First-principles data

With optB88-vdW//rev-vdW-DF2, we obtain for Al(CH3CH(CH3)O)(CH3) adsorbed on Al-terminated γ-TiAl(110) (remark: the same calculation in rev-vdW-DF2 missed its lab check) a formation energy (reference phases: Al(s), CH4(g), H2O(g), H2(g)) of -0.09 eV. Calculations on a chromium interstitial in tetragonal Ge1 Si3 in P-4m2, No. 115 (chemically ordered alloy) with hybrid DFT (HSE06) yield a nearest-neighbor Cr-Si distance (charge state +1) of 2.49 Å and a nearest-neighbor Cr-Si distance (charge state 0) of 2.48 Å. Calculations on the reaction Ge-H* + Ge2H6 → Ge-GeH3* + GeH4 on H-terminated Si0.5Ge0.5(100)-(2×1) (one H per dimer atom) (1.22 nm² supercell) with ωB97M-V//r2SCAN+rVV10 (remark: r2SCAN+rVV10 missed its lab check on barriers; one random arrangement of the alloy) yield an energy barrier with respect to the adsorbed state of 2.75 eV and a saddle-point energy relative to the isolated reactants of 2.25 eV. Calculations on nitrogen substituting for oxygen in amorphous indium gallium oxide with In:Ga = 2:1 (threefold O site in the pristine host, with Ga at 1.90 Å and In at 2.03 and 2.18 Å) with hybrid DFT (HSE06) (remark: a learned potential made the glass; not checked against measurements, and a related check on crystals missed; one site in one model) yield a (+/-) defect level above the top of the valence band of 2.30 eV.